Calculated properties

Compound  System  Functional  Remark  Change in adsorption energy from the clean surface (positive if weaker) [eV]
Al(N(CH3)2)3 adsorbed on Al-terminated RuAl(100) precovered with 11.2 F per nm²  1.61 nm² cell  r2SCAN+rVV10//rev-vdW-DF2  the same calculation in rev-vdW-DF2 missed its lab check on clean surfaces; the layer rearranges into a higher form than its reference, and a lower one may exist; the search may have missed a lower arrangement of the layer; it binds differently on the clean surface  -0.50